PBEsol on r2SCAN+rVV10 geometries run on perovskite-structured PbSnO₃, fully optimized at 0 GPa, space group R3c, pseudocubic axes chosen so that a ≤ b ≤ c (remark: not checked against measurements) finished: mean Born effective charge of Pb along a = 3.60 e, mean Born effective charge of Pb along b = 3.60 e, mean Born effective charge of Pb along c = 3.60 e, mean Born effective charge of Sn along a = 4.46 e, mean Born effective charge of Sn along b = 4.46 e, mean Born effective charge of Sn along c = 4.46 e
PBEsol on r2SCAN+rVV10 geometries run on perovskite-structured PbTiO₃, Amm2 phase, (001) film biaxially strained by +1%, pseudocubic setting with a ≤ b (remark: not checked against measurements) finished: mean Born effective charge of Pb along a = 3.70 e, mean Born effective charge of Pb along b = 3.70 e, mean Born effective charge of Pb along c = 3.78 e, mean Born effective charge of Ti along a = 5.69 e, mean Born effective charge of Ti along b = 5.69 e, mean Born effective charge of Ti along c = 6.37 e